compound	case	functional	r(Cl–Ti) for the newly formed bond, product [Å]	r(C–O) for the newly formed bond, product [Å]
bare anatase TiO2(101)	ligand transfer O* + CCl4 → O-CCl3* + Cl*, which hands Cl to a top Ti atom (originally bonded to 5 O), 1.55 nm² cell	r2SCAN+rVV10	2.24	1.25